r²SCAN predicts that Ru$_{2}$BaSi$_{2}$ in Fddd has a Ba-5d N(E$_{F}$) per eV per Ba atom of 0.16, a Ru-4d N(E$_{F}$) per eV per Ru atom of 0.31 and a Si-3p N(E$_{F}$) per eV per Si atom of 0.15.
r²SCAN predicts that ScHfPt2 in Cmcm has a volume-normalized absorption cross section of a small nanosphere in water (400–700 nm) of 22 μm²/μm³ and a volume-normalized absorption cross section of a small nanosphere in water (700–1350 nm) of 4.5 μm²/μm³.
r²SCAN gives Au$_{2}$CaSi$_{2}$ in I4/mmm a color coordinate L* of 71, a CIE a* of 2, a b* value of -9 and a C* of 9.
r²SCAN gives GaAgScY in F$\bar{4}$3m an Y-4d N(E$_{F}$) per eV per Y atom of 0.81, a Sc-3d N(E$_{F}$) per eV per Sc atom of 1.07, an Ag-4d N(E$_{F}$) per eV per Ag atom of 0.067, a Ga-4s N(E$_{F}$) per eV per Ga atom of 0.015 and a Ga-4p N(E$_{F}$) per eV per Ga atom of 0.11.